Calculated properties

## scandium germanide ScGe in Cmcm, (001) face, 11.2 Å thick layer
DFT (LDA) results
density of states N(E) averaged over approximately E_F ± 0.2 eV: 0.556 states/eV per atom

## Mn in Fm-3m, (110) surface, 8.7 Å film
DFT-PBEsol results
remark: doubtful
density of states N(E) averaged over approximately E_F ± 0.2 eV: 1.530 states/eV per atom

## ordered Zr0.5Ti0.5SeTe in Pm, free-standing 2D crystal, layer number N = 1
optB88-vdW results
remark: doubtful
density of states N(E) averaged over approximately E_F ± 0.2 eV: 0.304 states/eV per atom

## Pd, (10-10)-oriented film, thickness ≈ 9 Å, Pt substituted for the outermost Pd
DFT-PBEsol results
density of states N(E) averaged over approximately E_F ± 0.2 eV: 1.502 states/eV per atom

## Y4AgHg2In intermetallic in R-3m, (11-20) face, 10.3 Å thick layer
DFT (LDA) results
density of states N(E) averaged over approximately E_F ± 0.2 eV: 1.155 states/eV per atom

## WSiGe in Pmmn, (010) surface, 8.0 Å film
DFT-PBEsol results
density of states N(E) averaged over approximately E_F ± 0.2 eV: 0.699 states/eV per atom

## Ti in P6/mmm
DFT-PBE results
density of states N(E) averaged over approximately E_F ± 0.2 eV: 0.949 states/eV per atom
average Fermi velocity: 2.349 10⁵ m/s

## SnCu intermetallic, (10-10)-oriented film, slab thickness of about 7 Å
DFT-PBE results
density of states N(E) averaged over approximately E_F ± 0.2 eV: 0.519 states/eV per atom

## nickel gallium sulfide NiGa2S4 in P-3m1
rev-vdW-DF2 results
remark: doubtful: the smearing may have much effect on the result
density of states N(E) averaged over approximately E_F ± 0.2 eV: 0.366 states/eV per atom
spin polarization near the Fermi level: -19.92 %
largest local magnetic moment (spin contribution): 1.124 Bohr magnetons

## SrPtZnGa intermetallic in R3m
DFT-PBEsol results
density of states N(E) averaged over approximately E_F ± 0.2 eV: 0.442 states/eV per atom
average Fermi velocity: 6.127 10⁵ m/s
Hill-averaged shear modulus G_H: 28.05 GPa
Hill-averaged Young's modulus: 73.84 GPa
elastic modulus C11: 154.0 GPa
elastic modulus C12: 77.76 GPa

## Ag2In intermetallic in R-3m, (11-20) face, 7.8 Å thick layer
DFT-PBE results
density of states N(E) averaged over approximately E_F ± 0.2 eV: 0.331 states/eV per atom

## zirconium platinum germanide ZrPtGe2 in Pmn21, (100) face, 6.2 Å thick layer
DFT-PBE results
density of states N(E) averaged over approximately E_F ± 0.2 eV: 0.503 states/eV per atom

## Sc2ZnPb in P4/mmm, (110) surface, 4.9 Å film
DFT (LDA) results
density of states N(E) averaged over approximately E_F ± 0.2 eV: 0.906 states/eV per atom

## ordered Ta0.5Nb0.5C(100) slab in C2/m, 6.3 Å thick layer
DFT-PBEsol results
density of states N(E) averaged over approximately E_F ± 0.2 eV: 0.426 states/eV per atom

## ordered Hf0.5Zr0.5(11-20) slab in P-6m2, 6.4 Å thick layer
r2SCAN+rVV10 results
remark: doubtful
density of states N(E) averaged over approximately E_F ± 0.2 eV: 0.902 states/eV per atom

## cesium iron arsenide CsFe2As2 in I4/mmm
DFT (r2SCAN) results
density of states N(E) averaged over approximately E_F ± 0.2 eV: 0.538 states/eV per atom
spin polarization near the Fermi level: -8.67 %
largest local magnetic moment (spin contribution): 1.496 Bohr magnetons

## rock-salt TiC
DFT-PBEsol results
density of states N(E) averaged over approximately E_F ± 0.2 eV: 0.153 states/eV per atom
average Fermi velocity: 5.592 10⁵ m/s

## Ti2CN(10-10) slab in R-3m, 4.3 Å thick layer
DFT-PBEsol results
density of states N(E) averaged over approximately E_F ± 0.2 eV: 0.769 states/eV per atom

## Cu(311) slab in Fm-3m, 10.7 Å thick layer
LDA (VWN) results
density of states N(E) averaged over approximately E_F ± 0.2 eV: 0.289 states/eV per atom

## PtSi, (010) film, about 7 Å thick, with Pd for the outermost Pt
DFT (LDA) results
density of states N(E) averaged over approximately E_F ± 0.2 eV: 0.384 states/eV per atom

## W in Im-3m, (110) surface, 13.4 Å film
RPBE results
density of states N(E) averaged over approximately E_F ± 0.2 eV: 0.606 states/eV per atom

## PdSn, (100) film, about 9 Å thick, with Ge for the outermost Sn
PW91 results
density of states N(E) averaged over approximately E_F ± 0.2 eV: 0.418 states/eV per atom

## Ti4CrFe2Ni in R3m, (11-20) surface, 6.3 Å film
DFT-PBE results
remark: doubtful
density of states N(E) averaged over approximately E_F ± 0.2 eV: 1.290 states/eV per atom

## Na2Au intermetallic in I4/mcm, (101) face, 11.2 Å thick layer
r2SCAN+D3(BJ) results
remark: doubtful
density of states N(E) averaged over approximately E_F ± 0.2 eV: 0.320 states/eV per atom